First-principles data

a-InGaZnO (In:Ga:Zn = 5:1:3), In atom (bonded to 5 O; 3.70 Å from the defect) at an O vacancy holding two H (charge +2; as one H on metal and a hydroxyl; the missing O was bonded to 3 In and 1 Ga; nearest metals Ga at 1.8 Å, In at 2.3 Å, In at 2.3 Å, In at 2.3 Å and In at 3.5 Å)
functional: HSE06 on r²SCAN geometries
remark: such values missed their lab check, which had only other elements; a learned potential made the glass
quadrupole coupling C_Q of ¹¹⁵In: -314 MHz

a-InGaZnO (In:Ga:Zn = 1:2:1), Ga atom (bonded to 4 O; 3.86 Å from the defect) at interstitial H (charge -1; as H on metal; nearest metals Zn at 1.8 Å, In at 1.9 Å, Zn at 2.8 Å, Ga at 3.0 Å and Zn at 3.2 Å)
functional: HSE06 on r²SCAN geometries
remark: such values missed their lab check; a learned potential made the glass; usually not the lowest form at this charge; includes a lasting rearrangement of the glass; the sign means little, as η is near 1
quadrupole coupling C_Q of ⁷¹Ga: 11.5 MHz

the aqueous cleavage of the Si-H bond of Si(OSiH3)3-H (a cluster model of silicon's native oxide) by H3PO4, 3 further explicit waters, etchant at 1 mol/L, associative path
functional: PBE0-D3(BJ)/SMD//B3LYP-D4
remark: this method missed its lab check; the change with temperature is unreliable
log10 of the Eyring rate per bond in s⁻¹ (80 °C, 1 mol/L of etchant): -3.5
log10 of the Eyring rate per bond in s⁻¹ (160 °C, 1 mol/L of etchant): -2.7

4H-CSi (#186), (O_i–O_C) defect complex, 4H polytype, charge +1, spin 1/2, on the hexagonal site of C, about Cs symmetry, nucleus: Si with 4 C at 1.87 to 1.89 Å, 2.98 Å from the atom with the most spin
functional: PBEsol on HSE06 geometries
remark: this charge is never the stable one; the isotropic part lacks core polarization
isotropic ²⁹Si hyperfine coupling a: -23.8 MHz
axial ²⁹Si hyperfine coupling b (A∥ = a + 2b): -2.57 MHz

C15 Ir2Y (#227), r2SCAN-relaxed structure
functional: LAK + Boltzmann transport with a constant relaxation time
remark: the same calculation in r2SCAN missed its lab check on Hall coefficients for a constant mean free path; the mean Hall coefficient's sign depends on the scattering that is assumed
ordinary weak-field Hall coefficient at 295 K (negative if electron-like): -2.08 ×10⁻¹⁰ m³/C

TiN(111), with a full layer of O in the places of the next N, and H on one O in three, reaction O-H* + TiCl4 → O-TiCl3* + HCl, 0.93 nm² cell, gas at 10 Pa
functional: transition-state theory on optB88-vdW//r²SCAN+rVV10
remark: r2SCAN+rVV10 missed its lab check on sticking probabilities; a structure isn't fully relaxed
log10 of the net rate per site in s⁻¹, ignoring competing reactions (150 °C): 4.2
log10 of the net rate per site in s⁻¹, ignoring competing reactions (250 °C): 4.0
log10 of the net rate per site in s⁻¹, ignoring competing reactions (350 °C): 3.6
log10 of the net rate per site in s⁻¹, ignoring competing reactions (450 °C): 3.2

polar orthorhombic (space group No. 29) Hf0.5Zr0.5O2 with Ge on 6.25% of cation sites and uncompensated V_O on 1.56% of the O sublattice, stress-free, Hf15Zr15Ge2O63 SQS supercell, one configuration
functional: HSE06
remark: not checked against measurements
lattice constant a: 5.277 Å
lattice constant b: 5.031 Å
lattice constant c: 5.078 Å

amorphous SiO2 with 4.1 OH per nm², methoxytrimethylsilane adsorbed, 1.45 nm² cell
functional: r²SCAN+rVV10
remark: one patch of a glass that a learned potential made; the slab has a lower form
change in the cell's dipole moment on adsorption (positive if its positive end points outward): 0.06 e Å
zero-point correction to the adsorption energy: 0.06 eV
harmonic entropy of adsorption (250 °C, 1 bar): -192 J/(mol K)

clean Ru(0001) surface, reaction C3H7ClSi* → C3H7* + ClSi* at a full inhibitor layer of trichloro(propyl)silane (bound by Si(nPr)Cl3 → SiC3H7Cl* + 2 Cl*; 1.3 per nm²), supercell area of 1.57 nm²
functional: r²SCAN+rVV10
remark: an unconfirmed saddle
Bader charge of the reacting Ru atom at the transition state: -0.03 e
Bader charge of the reacting Si atom at the transition state: 1.41 e
Bader charge of the reacting C atom at the transition state: -0.45 e

CoSi (P213), interstitial O, most stable site, O next to 2 Si and 2 Co
functional: r2SCAN
Bader charge of O: -1.56 e
Bader volume of O: 8.4 Å³

H at an interstitial site in amorphous Ga-Zn oxide (Ga:Zn = 1:5 at. ratio), structure 3, 150 atoms per cell, E_F = E_C, μ = ½E(H2)
functional: r2SCAN
remark: a learned potential made the glass; not checked against measurements
formation energy at the most stable site (charge +1): -0.84 eV
formation energy at the most stable site (charge -1, counting only the hydride at -1): 0.64 eV
formation energy at the most stable site (charge -1, as a hydroxyl beside two trapped electrons): 0.42 eV

gas-phase reaction Mo(acac)3 → Mo(acac)2 + acac, acac: acetylacetonato
functional: PBE0-D3(BJ)
remark: not checked against measurements
bond dissociation enthalpy at 298 K: 383.9 kJ/mol
reaction entropy at 298 K and 1 bar: 223 J/(mol K)

gas-phase dissociative ionization e⁻ + Hnacnac → nacnac + H⁺ + 2 e⁻, parent molecule: N,N'-dimethyl-2,4-pentanediimine (enamine), nacnac: the neutral radical of the N,N'-dimethyl-2,4-pentanediiminato ligand
functional: ωB97M-V//ωB97X-D3(BJ)
thermochemical threshold energy at 0 K: 17.32 eV

single gas-phase pair of neutral Ge and Br atoms, state: lowest found, energy reference: free atoms
functional: scalar-relativistic PBE0
remark: not checked against measurements
interaction energy (0.6 Å apart): 1012.6 eV
interaction energy (0.7 Å apart): 567.4 eV
interaction energy (0.8 Å apart): 325.9 eV
interaction energy (0.9 Å apart): 197.7 eV
interaction energy (1 Å apart): 125.1 eV
interaction energy (1.1 Å apart): 81.08 eV

amorphous InGaZnO4 of low density (5.53 g/cm³), O atom (bonded to 3 In; 2.90 Å from the defect) at an O vacancy (charge +2; the missing O was bonded to 3 In and 1 Ga; nearest metals Ga at 2.1 Å, In at 2.3 Å, In at 2.6 Å, In at 2.6 Å and Ga at 3.3 Å)
functional: LAK on r²SCAN geometries
remark: such values missed their lab check; a learned potential made the glass; includes a lasting rearrangement of the glass
quadrupole coupling C_Q of ¹⁷O: 3.67 MHz

SiH3SiH* → SiH3* + SiH* on Ni-terminated δ-Ni2Si(100) (b < a < c)
functional: r²SCAN+rVV10//rev-vdW-DF2
remark: the same calculation in rev-vdW-DF2 missed its lab check
activation barrier from the adsorbed reactant: 0.32 eV

CuInP2S6-type monolayer of CuInP2S6 at the transition state of uniform reversal with its dipole like the polar form's, the polar form is taken with its dipole pointing up, in an applied vertical field D/ε0, positive upward, atoms held fixed
functional: r²SCAN+rVV10
remark: not checked against measurements
energy relative to its polar form at 2 V/nm: 260.95 meV per 10-atom cell

C (#227), O_C center, global-minimum configuration found for each charge state
functional: HSE06
remark: the spin is unsure
transition level above the valence band top at a hydrostatic volume change of -1.5% (0/-1): 4.145 eV
transition level above the valence band top at a hydrostatic volume change of +1.5% (0/-1): 4.095 eV
transition level above the valence band top at -2% biaxial strain in the (001) plane in the most favourable orientation (0/-1): 3.913 eV
transition level above the valence band top at +2% biaxial strain in the (001) plane in the most favourable orientation (0/-1): 3.750 eV
transition level above the valence band top at -1% strain under uniaxial stress along [110] in the most favourable orientation (0/-1): 4.054 eV
transition level above the valence band top at +1% strain under uniaxial stress along [110] in the most favourable orientation (0/-1): 4.027 eV

AlN in the flat-layer P6_3/mmc-type hexagonal structure (planarity imposed), with Ca on 12.5% and Ti on 12.5% of cation sites, stress-free, Al36Ca6Ti6N48 SQS supercell, one configuration
functional: r2SCAN
remark: not checked against measurements
energy relative to the wurtzite phase: 176.1 meV per formula unit

HI adsorbed on β-Si3N4(0001) with 6.0 NH2 and 6.0 NH per nm², coverage 0.67 per nm², intact
functional: r²SCAN+rVV10
remark: at best metastable, as a reacted form is lower in r2SCAN+rVV10
shortest nonbonded distance from adsorbate I to surface N: 3.26 Å
largest change in I-H bond length on adsorption: 0.011 Å

WF6 on unpassivated AlN(10-10), undissociated, 1.08 molecules/nm²
functional: r²SCAN+rVV10
remark: partly dissociated, with a bond stretched by over 18%; at best metastable, as a reacted form is lower in r2SCAN+rVV10
shortest bond from adsorbate F to surface Al: 1.76 Å
shortest bond from adsorbate W to surface N: 1.86 Å
largest change in W-F bond length on adsorption: 0.363 Å

Cl/Al(110) with 1.1 Cl atoms nm⁻² adsorbed on the originally clean surface, reaction 1/2 Cl2(g) → Cl(surface), cell area 0.90 nm²
functional: RPBE//r²SCAN+rVV10
remark: r2SCAN+rVV10 missed its lab check
mean reaction energy (from zero up to this coverage): -2.17 eV

gaseous Zr(vinyl)Cl3⁻, doublet, anion of: trichloro(vinyl)zirconium
functional: ωB97X-D3(BJ)
Zr-C distance (center to ligand): 2.209 Å
shortest Zr-Cl distance (center to ligand): 2.430 Å
longest Zr-Cl distance (center to ligand): 2.436 Å
smallest C-Zr-Cl angle: 100 degrees
largest C-Zr-Cl angle: 117 degrees
smallest Cl-Zr-Cl angle: 105 degrees

elementary step SiHBr3* + * → SiBr3* + H* on Mo(110)
functional: harmonic transition-state theory on r²SCAN+rVV10//rev-vdW-DF2
remark: the same calculation in rev-vdW-DF2 missed its lab check on barriers; it probably has a faster way to split; the saddle is mainly another motion than the bond's breaking; further bonds break past the saddle
log10 of the forward rate constant in s⁻¹ (200 °C): 9.6
log10 of the forward rate constant in s⁻¹ (300 °C): 10.0
log10 of the forward rate constant in s⁻¹ (400 °C): 10.3
log10 of the backward rate constant in s⁻¹ (300 °C, per site at unit coverages): -2.1
log10 of the reaction probability per collision from the gas (300 °C): 0.0